PtCuAl (space group F-43m) by DFT-LDA (remark: without LO-TO splitting) -> maximum zone-center phonon frequency (no LO-TO splitting) 282 1/cm
Nb3AsP2 (space group No. 8) by PET-MAD-S 1.6 (machine-learned potential) (remark: without LO-TO splitting) -> maximum zone-center phonon frequency (no LO-TO splitting) 376 1/cm
TaWC (space group No. 156) by PET-OMat-S (machine-learned potential) (remark: without LO-TO splitting) -> maximum zone-center phonon frequency (no LO-TO splitting) 651 1/cm
SnPb3S4 (space group Cmmm), at 4 GPa by GGA-PBEsol (remark: without LO-TO splitting) -> maximum zone-center phonon frequency (no LO-TO splitting) 259 1/cm
Zn2SSe (space group P3m1), +1% biaxial strain in the (0001) plane by r²SCAN (remark: without LO-TO splitting) -> maximum zone-center phonon frequency (no LO-TO splitting) 302 1/cm
YScAlN3 (space group Imm2) by PET-OMat-S (machine-learned potential) (remark: without LO-TO splitting) -> maximum zone-center phonon frequency (no LO-TO splitting) 595 1/cm
PtCoNi2Si4 (space group No. 6) by MACE-MPA-0 (machine-learned potential) (remark: without LO-TO splitting) -> maximum zone-center phonon frequency (no LO-TO splitting) 391 1/cm
WMoN2 (space group P63/mmc), +0.75% biaxial strain in the (0001) plane by PET-OMat-S (machine-learned potential) (remark: without LO-TO splitting) -> maximum zone-center phonon frequency (no LO-TO splitting) 575 1/cm
PbSi4Ge5 (space group R3m) by PET-OMat-S (machine-learned potential) (remark: without LO-TO splitting) -> maximum zone-center phonon frequency (no LO-TO splitting) 386 1/cm
B2 AgCd by r²SCAN (remark: without LO-TO splitting) -> maximum zone-center phonon frequency (no LO-TO splitting) 129 1/cm
Zn2SnGeO6 (space group No. 146) by SevenNet-l3i5+D3(BJ) (machine-learned potential) (remark: without LO-TO splitting) -> maximum zone-center phonon frequency (no LO-TO splitting) 679 1/cm
lithium hexafluorostannate (space group No. 162) by GGA-PBEsol (remark: without LO-TO splitting) -> maximum zone-center phonon frequency (no LO-TO splitting) 551 1/cm
cobalt chloride, two-dimensional structure by SevenNet-0 (machine-learned potential) (remark: without LO-TO splitting) -> maximum zone-center phonon frequency (no LO-TO splitting) 225 1/cm
ZrCo2 (space group No. 227) by CHGNet 0.3.0 (machine-learned potential) (remark: without LO-TO splitting) -> maximum zone-center phonon frequency (no LO-TO splitting) 153 1/cm
MgHg3Zn4S8 (space group No. 6) by SevenNet-0 (machine-learned potential) (remark: without LO-TO splitting) -> maximum zone-center phonon frequency (no LO-TO splitting) 328 1/cm
Ga6PN5 (space group No. 157), biaxially strained by +0.5% in the (0001) plane by GGA-PBEsol (remark: without LO-TO splitting) -> maximum zone-center phonon frequency (no LO-TO splitting) 640 1/cm